NbP2 (C2/m): theory against experiment

### Density
| source | value | notes |
|---|---|---|
| r2SCAN | 5.33 g/cm³ | calculated |
| r²SCAN+rVV10 | 5.36 g/cm³ | calculated |
| PBEsol | 5.494 g/cm³ | calculated |
| experiment | 5.392 g/cm³ | X-ray |